Calculated properties

Cs2KRbCa4Bi4 (I4mm) by DFT (PBEsol) => shear sound speed (polycrystalline) 1.358 km s⁻¹, ΘD (elastic) 129.4 K
W3MoS3Te5 (P1), Sb substituting for S (site 3 of 3), 1 in 6 by GAM (remark: doubtful: it includes the strain energy of another functional's geometry) => substitution energy 2.0 eV
FeCo₅Ni₁₂ (Cmmm) by DFT (PBEsol) => lowest optical-branch frequency at the BZ center (negative for an imaginary mode) 121.4 cm⁻¹
Y₆GaTe₅ (C2/m), (010)-oriented surface, 19.2 Å thick layer by MS1 => work function 2.8 eV
TaNbSi2P2 (P4mm), neutral Ta vacancy, 24-atom cell, from the pure elements by r2SCAN meta-GGA => formation energy 4.4 eV
IrIn₂ (Fm3̄m), neutral iridium antisite on the indium site (IrIn), supercell of 24 atoms by HSE06 hybrid DFT => average DOS within approximately ±0.4 eV of the Fermi level 0.469 states/eV per atom
MgTaRu₂ (Fm3̄m) by r2SCAN+rVV10 (remark: doubtful: it includes the strain energy of another functional's geometry) => enthalpy of formation -0.4 eV/atom
Sn₂LaBi₃Pb₂O₁₂ (R3) by r2SCAN meta-GGA => average electron effective mass 1.12 m_0
manganese gallate (MnGa₂O₄) (Fd3̄m) by HSE06 hybrid DFT (remark: not the ground state) => average electron effective mass 0.28 m_0
Ag₂SnSe₃ (Fdd2) by MACE-MPA-0 (machine-learned potential) => lowest optical-branch frequency at the BZ center (negative for an imaginary mode) 20.37 cm⁻¹
Zr₃InB (Pm3̄m), neutral boron vacancy (VB), 35-atom supercell, referenced to the pure elements by HSE06 hybrid DFT (remark: doubtful: it includes the strain energy of another functional's geometry) => formation energy 2.2 eV
K₃LaBr₆ (R3̄), (112̄0)-oriented surface, 12.4 Å thick layer by DFT (PBEsol) => ionization energy 6.2 eV